{"compound": "K2PtH4", "space_group": "I4/mmm", "system": "(100) surface, 5.7 Å film", "method": "PBEsol", "slab thickness between the outermost nuclei [angstrom]": 4.707, "shortest interatomic distance [angstrom]": 1.637}
{"compound": "trigonal Ca₂NH", "space_group": "P3̄m1", "system": "(112̄0) slab, 3.5 Å slab", "method": "PBE", "slab thickness between the outermost nuclei [angstrom]": 1.565, "shortest interatomic distance [angstrom]": 2.194}
{"compound": "monoclinic TaVH", "space_group": "Cm", "system": "(010) slab, 4.8 Å slab", "method": "PBEsol", "slab thickness between the outermost nuclei [angstrom]": 3.720, "shortest interatomic distance [angstrom]": 1.744}
{"compound": "orthorhombic SrCaH₄", "space_group": "Pmc2₁", "system": "(010) slab, 20.8 Å slab", "method": "PBEsol", "slab thickness between the outermost nuclei [angstrom]": 19.34, "shortest interatomic distance [angstrom]": 2.232}
{"compound": "cubic NiH", "space_group": "Fm3̄m", "system": "(001) slab, 11.2 Å slab", "method": "PBE", "slab thickness between the outermost nuclei [angstrom]": 9.637, "shortest interatomic distance [angstrom]": 1.768}
{"compound": "LiMgH3", "space_group": "R3c", "system": "(11-20) surface, 5.0 Å film", "method": "PBE", "slab thickness between the outermost nuclei [angstrom]": 4.438, "shortest interatomic distance [angstrom]": 1.810}
{"compound": "α-quartz BeF2", "space_group": "P3121", "system": "(0001) surface, 10.6 Å film", "method": "r²SCAN", "slab thickness between the outermost nuclei [angstrom]": 9.501}
{"compound": "hexagonal NiHI", "space_group": "P6₃/mmc", "system": "(112̄0) slab, 6.6 Å slab", "method": "PBE", "slab thickness between the outermost nuclei [angstrom]": 4.803, "shortest interatomic distance [angstrom]": 1.667}
{"compound": "trigonal Sr₂PH", "space_group": "P3m1", "system": "(112̄0) slab, 4.4 Å slab", "method": "PBEsol", "slab thickness between the outermost nuclei [angstrom]": 2.351, "shortest interatomic distance [angstrom]": 2.433}
{"compound": "δ-TiH₂", "space_group": "Fm3̄m", "system": "(110) slab, 13.9 Å slab", "method": "r²SCAN", "slab thickness between the outermost nuclei [angstrom]": 12.54, "shortest interatomic distance [angstrom]": 1.782}
{"compound": "α-MgH₂", "space_group": "P4₂/mnm", "system": "(100) slab, 11.2 Å slab", "method": "PBEsol", "slab thickness between the outermost nuclei [angstrom]": 10.95, "shortest interatomic distance [angstrom]": 1.883}
{"compound": "Na3HF2", "space_group": "C2/m", "system": "(001) surface, 12.7 Å film", "method": "PBE", "slab thickness between the outermost nuclei [angstrom]": 11.74, "shortest interatomic distance [angstrom]": 2.221}
{"compound": "hexagonal LaHg₂", "space_group": "P6/mmm", "system": "(112̄0) slab, 5.0 Å slab", "method": "PBEsol", "slab thickness between the outermost nuclei [angstrom]": 2.927}
{"compound": "monoclinic KHS", "space_group": "P2₁/m", "system": "(110) slab, 9.5 Å slab", "method": "PBEsol", "slab thickness between the outermost nuclei [angstrom]": 8.777, "shortest interatomic distance [angstrom]": 1.357}
{"compound": "orthorhombic CrCS", "space_group": "Pmn2₁", "system": "(100) slab, 5.8 Å slab", "method": "PBEsol", "remark": "doubtful: the cells may differ in a second way, such as a distortion that only some of them made, so their differences needn't come from the stated change", "slab thickness between the outermost nuclei [angstrom]": 5.045}
{"compound": "rhombohedral TiMoNH", "space_group": "R3m", "system": "(112̄0) slab, 8.9 Å slab", "method": "PBE", "slab thickness between the outermost nuclei [angstrom]": 7.462, "shortest interatomic distance [angstrom]": 1.912}
{"compound": "hcp Cd", "system": "(101̄1) slab, 14.3 Å slab", "method": "PBE", "remark": "doubtful: the cells may differ in a second way, such as a distortion that only some of them made, so their differences needn't come from the stated change", "slab thickness between the outermost nuclei [angstrom]": 12.92}
{"compound": "rutile GeO₂", "space_group": "P4₂/mnm", "system": "(001) slab, 4.3 Å slab", "method": "PBEsol", "slab thickness between the outermost nuclei [angstrom]": 3.219}
{"compound": "orthorhombic ZrO₂", "space_group": "Pca2₁", "system": "(100) slab, 10.5 Å slab", "method": "PBEsol", "slab thickness between the outermost nuclei [angstrom]": 9.796}
{"compound": "orthorhombic TiCrH", "space_group": "Amm2", "system": "(110) slab, 6.2 Å slab", "method": "PBEsol", "remark": "doubtful", "slab thickness between the outermost nuclei [angstrom]": 5.305, "shortest interatomic distance [angstrom]": 1.713}
{"compound": "PbCl2-type YbH₂", "system": "(001) slab, 9.8 Å slab", "method": "PBEsol", "slab thickness between the outermost nuclei [angstrom]": 8.588, "shortest interatomic distance [angstrom]": 2.159}
{"compound": "PbFCl-type BaHCl", "system": "(100) slab, 6.5 Å slab", "method": "PBEsol", "slab thickness between the outermost nuclei [angstrom]": 4.422, "shortest interatomic distance [angstrom]": 2.501}
{"compound": "laurionite-type HPbOBr", "system": "(100) slab, 3.6 Å slab", "method": "r²SCAN", "slab thickness between the outermost nuclei [angstrom]": 4.560, "shortest interatomic distance [angstrom]": 0.969}
{"compound": "beta-Ge3N4", "space_group": "P63/m", "system": "(0001) surface, 6.2 Å film", "method": "PBEsol", "slab thickness between the outermost nuclei [angstrom]": 5.261}